Simulation summary

When near-interface Sn_Ga in an a-Al₂O₃/a-InGaZnO₄ stack (6.9 Å into the amorphous InGaZnO4 from interface 1) is calculated with TASK (remark: one site in one model; shallow levels aren't counted), the lowest-formation-energy charge state across the whole amorphous InGaZnO₄ band gap is 1 e. We ran optB88-vdW//rev-vdW-DF2 on SiH2F2 adsorbed on Si-terminated CoSi2(111) (remark: the same calculation in rev-vdW-DF2 missed its lab check) and found that its surface binding energy of the adsorbate, E_b (negative if bound) is -0.28 eV and its E_f [HF(g)/SiH₄(g)/H₂(g) reference] is -2.87 eV. When a suspended (0001)-oriented film, 0.79 nm in thickness, of Co [P6₃/mmc] (4 atomic layers) is calculated with RPBE on rescaled PBEsol geometries (remark: this method missed its lab check on elements' work functions), the WF is 4.72 eV. We ran binary-encounter-Bethe (BEB) theory on Hartree-Fock orbitals with an ωB97M-V threshold on gaseous C2F5 (name: pentafluoroethyl radical) (remark: not checked against measurements) and found that its electron ionization (EI) cross-section peak energy is 126 eV. When an In atom (bonded to 6 O; 3.38 Å from the defect) at an O vacancy holding two H (charge +2; as one H on metal and a hydroxyl; the missing O was bonded to 2 In, 1 Ga and 1 Zn; nearest metals Zn at 2.0 Å, Ga at 2.1 Å, In at 2.5 Å, In at 2.9 Å and Ga at 3.2 Å) in amorphous indium gallium zinc oxide with an atomic ratio of In:Ga:Zn = 1:2:1 is calculated with LAK on r2SCAN geometries (remark: such values missed their lab check, which had only other elements; a learned potential made the glass; the sign means little, as η is near 1), the ¹¹⁵In nuclear quadrupole coupling constant (C_Q) is -153 MHz. When the gas-phase reaction SiBr3 → SiBr2 + Br is calculated with a collision-limit estimate on ωB97M(2)//PBE0-D3(BJ) (remark: not checked against measurements), the upper-bound log10 k(p→∞) at 200 °C, with k in s⁻¹ is -6.1, the upper-bound log10 k(p→∞) at 300 °C, with k in s⁻¹ is -2.2 and the upper-bound log10 k(p→∞) at 400 °C, with k in s⁻¹ is 0.5. We ran rev-vdW-DF2//r2SCAN+rVV10 on AlCl adsorbed on hydroxylated α-Al2O3(0001), with 15.3 bridging OH per nm² (coverage 0.73 per nm², intact) (remark: not checked against measurements; partly dissociated, with a bond stretched by over 18%) and found that its adsorption energy, negative when adsorption is favourable is -1.12 eV. When the gas-phase dissociative electron attachment e⁻ + n-C3F7OCF=CF2 → CF2OCFCF2⁻ + C2F5 (parent molecule: perfluoro(propyl vinyl ether)) is calculated with ωB97M-V//ωB97X-D3(BJ) (remark: not checked against measurements), the 0 K thermochemical limit for the reaction is 1.70 eV. We ran HSE06 on In-site Y in c-In₂O₃ (charge +1, spin 1/2, on the In site with 6 O at a mean 2.19 Å, about C2 symmetry, nucleus: O with 4 In at 2.11 to 2.25 Å, 2.9 Å from the atom with the most spin, mean of 2 alike) and found that its isotropic ¹⁷O hyperfine constant A_iso is -0.01 MHz, its uniaxial hyperfine constant b of the oxygen-17 nucleus (A∥ = a + 2b) is -4.94 MHz, its ¹⁷O quadrupolar coupling constant C_Q is -1.92 MHz, its asymmetry of the EFG tensor is 0.32, its N↑ − N↓ in the atom's Voronoi cell is 0.026 electrons and its PAW-sphere p spin population of the atom is 0.025 electrons. When the aqueous-phase conversion of [GeF₄(OH)(H₂O)]⁻ to [GeF₄(OH)₂]²⁻ with release of H⁺ is calculated with ωB97M-V/C-PCM//B3LYP-D4 with no outer waters and a literature proton hydration energy (remark: the same calculation in ωB97M-V/SMD missed its lab check), the acid ionization constant (pK_a) at 25 °C is 7.6. When the reaction [C5H9O2]* + MoO2Cl2 → Cl* + [C5H9O2]MoO2Cl at a full inhibitor layer of pivalic acid (bound by tBuCOOH + NH2* → C5H9O2* + NH3; 3.4 per nm²) on a-Si₃N₄ with 4.3 NH₂/nm² and 4.3 NH/nm² (1.16 nm² cell, gas at 10 Pa) is calculated with transition-state theory on r2SCAN+rVV10 (remark: not checked against measurements; a higher saddle may lie on the way; an unconfirmed saddle; its edge-sharing tetrahedra may be unusually reactive; one patch of a glass that a learned potential made; the by-product is still bonded; the slab has a lower form; with estimated vibrations), the log10 of the reverse rate constant in s⁻¹ at 400 °C is 6.1. When the fcc Cu(111) / 6 atomic planes of rock-salt TiN(001) / fcc Cu(111) junction (listed from the bottom up, matched at 5:3:5 surface cells, strained by up to 2.3%, each crystal's close-packed rows turned from the last one's by 14° then 14°, the two leads aligned) is calculated with r2SCAN (remark: an idealized interface), the interlayer spacing between the lower Cu and the TiN is 2.40 angstrom, the shortest interfacial Cu-N distance, bottom Cu to TiN is 2.14 angstrom and the shortest interfacial Cu-Ti distance, bottom Cu to TiN is 2.63 angstrom. When the gas-phase electron-impact dissociative ionization e + (COF)₂ → OCFCO⁺ + F + 2e (parent molecule: oxalyl fluoride) is calculated with ωB97M-V//ωB97X-D3(BJ), the 0 K thermochemical limit for the reaction is 13.72 eV. When the reaction Hf(OtBu)4 → C16H35HfO4* + H* (by C-H scission; Hf(OtBu)4 = tetrakis(tert-butoxo)hafnium) at a full inhibitor layer of pyridine (bound by pyridine → C5H4N* + ½ H2; 4.7 per nm²) on Cu(111) (clean surface) (1.48 nm² cell) is calculated with r2SCAN+rVV10 (remark: not checked against measurements; the inhibitors move aside, over an unknown barrier), the adsorbed-product state energy with respect to the isolated reactants is 2.04 eV. We ran r2SCAN+rVV10 on the etch step (*Ge)(*Si)(*SiCl)GeCl + HCl(g) → (*Si)(*SiCl)GeCl2 + *GeH (HCl breaking the Ge-Ge back bond) on (2×1)-reconstructed Si₀.₅Ge₀.₅(100) surface with each dimer atom terminated by one chlorine atom (at the Ge that starts bonded to Cl at 2.16, Si at 2.40, Si at 2.47 and Ge at 2.44 Å, whose 2.44 Å bond breaks, 1.22 nm² cell) (remark: one random arrangement of the alloy) and found that its Ge-Cl distance at the transition state (a bond that the reaction forms) is 2.47 Å, its Ge-H distance at the transition state (a bond that the reaction forms) is 1.87 Å, its chlorine–hydrogen separation in the transition state for the bond that breaks is 1.48 angstrom, its TS bond distance of the Ge–Ge bond cleaved in the reaction is 2.90 angstrom and its lower bound on the wavenumber of the unstable (imaginary) mode at the TS is 569 1/cm. When ZrPt [Cmcm] (r2SCAN structure, axes a < c < b) is calculated with LAK (remark: the lattice has imaginary phonons at 295 K in one or more functionals), the product of bulk resistivity and electron mean free path for current along a, with constant mean free path is 12.9 ×10⁻¹⁶ Ω m², the b-axis ρ₀λ figure of merit in the constant-mean-free-path approximation is 23.3 ×10⁻¹⁶ Ω m², the ρ₀λ product along c (constant mean free path approximation) is 22.6 ×10⁻¹⁶ Ω m² and the resistivity × mean free path (constant MFP, based on direction-averaged conductivity) is 18.2 ×10⁻¹⁶ Ω m². We ran rev-vdW-DF2 on the reaction Ti(NH2)F3* → Ti(HF)(NH)F2* on N/Ti-terminated TiN(100) (remark: this method missed its lab check) and found that its E_a from the adsorbed reactant is 2.78 eV. We ran a collision-limit estimate on ωB97M(2)//PBE0-D3(BJ) on the gas-phase reaction BCl2(OEt) → BCl(OEt) + Cl (remark: not checked against measurements) and found that its upper-bound log10 k(p→∞) at 200 °C, with k in s⁻¹ is -38.1, its upper-bound log10 k(p→∞) at 300 °C, with k in s⁻¹ is -28.4 and its upper-bound log10 k(p→∞) at 400 °C, with k in s⁻¹ is -21.6. When Ir [Fm-3m] (in compression along [100], other stresses relaxed) is calculated with r2SCAN (remark: not checked against measurements; approximate; only a few wavevectors were tested), the Cauchy stress at the first lattice instability (soft-phonon type) is 46.1 GPa and the compressive engineering strain at first instability is 9.3 %. We ran r2SCAN+rVV10 on a shorted capacitor of tetragonal (P4mm) PbTiO3 (001) between Al(001) electrodes (17 cation planes thick, ending in TiO2, fcc Al strained to fit the film, abrupt single-domain model, planes counted from the interface that the polarization points away from) (remark: not checked against measurements) and found that its cation–anion polar displacement along the film normal in cation plane 1 is 0.43 angstrom, its cation–anion polar displacement along the film normal in cation plane 2 is 0.48 angstrom, its cation–anion polar displacement along the film normal in cation plane 3 is 0.35 angstrom, its cation–anion polar displacement along the film normal in cation plane 4 is 0.47 angstrom, its cation–anion polar displacement along the film normal in cation plane 5 is 0.33 angstrom and its cation–anion polar displacement along the film normal in cation plane 6 is 0.45 angstrom. We ran r2SCAN on an O vacancy (charge +1; the missing O was bonded to 4 Zn; nearest metals Zn at 1.8 Å, Zn at 2.3 Å, Zn at 2.5 Å, Zn at 2.7 Å and Zn at 3.1 Å) in amorphous gallium-zinc oxide (1:5 Ga:Zn) (remark: not checked against measurements; a learned potential made the glass; it may ionize in a larger cell; this form is never the stable one in HSE06) and found that its standard deviation of the complete electron paramagnetic resonance line shape from hyperfine coupling to indium, gallium and hydrogen nuclei is 4.5 mT, its standard deviation of the complete electron paramagnetic resonance line shape from hyperfine coupling to all indium, gallium and hydrogen nuclei but the single largest contributor is 2.5 mT and its effective fraction of the ~150-atom cell over which the spin is delocalised (participation ratio) is 0.056. When the gas-phase reaction GaCl2(NHiPr) → GaCl2(NH2) + propene is calculated with r2SCAN-D4//PBE0-D3(BJ) (remark: not checked against measurements), the reaction enthalpy at 298 K is 70.5 kJ/mol. When the gas-phase dissociative ionization e⁻ + Al(CF3)Cl2 → AlCl2⁺ + CF3 + 2 e⁻ is calculated with CCSD(T)//ωB97X-D3(BJ) (remark: not checked against measurements), the 0 K thermochemical limit for the reaction is 11.13 eV. We ran HSE06 on r2SCAN geometries on an O atom (bonded to 3 In and 1 Ga at 1.89 to 2.23 Å) in amorphous indium gallium zinc oxide with an atomic ratio of In:Ga:Zn = 4:1:1 (defect-free, quenched sample 3) (remark: such values missed their lab check; a learned potential made the glass) and found that its ¹⁷O quadrupole coupling constant (C_Q) is -1.97 MHz.